1. half-Heusler PtHfGe, uniaxial strain ε = +1.6% along [001]: PBEsol volume 19.1 Å³/atom